DFT results

crystal  system  functional  remark  initial-state O 1s binding-energy shift (relative to its element's mean in the defect-free film) [eV]  initial-state O 1s binding-energy shift (relative to the same atom without the defect) [eV]
amorphous 3:1:1 indium-gallium-zinc oxide  O atom (bonded to 3 In, 1 Ga and 1 Zn; 3.99 Å from the defect) at an O vacancy holding one H (charge +1; as H on metal; the missing O was bonded to 4 In; nearest metals In at 2.1 Å, In at 2.3 Å, In at 2.3 Å, In at 2.5 Å and In at 3.1 Å)  r2SCAN  not checked against measurements; a learned potential made the glass; without the cell's charged background, about 0.2 eV higher per unit of positive charge; with the core hole its sign may differ  0.13  0.05
amorphous 3:2:1 indium-gallium-zinc oxide  O atom (bonded to 1 In and 2 Ga; 2.58 Å from the defect) at interstitial H (charge -1; as H on metal; nearest metals Ga at 1.7 Å, Zn at 1.7 Å, Ga at 2.4 Å, In at 2.9 Å and In at 2.9 Å)  r2SCAN  not checked against measurements; a learned potential made the glass; usually not the lowest form at this charge; without the cell's charged background, about 0.2 eV higher per unit of positive charge; with the core hole its sign may differ  -0.18  -0.16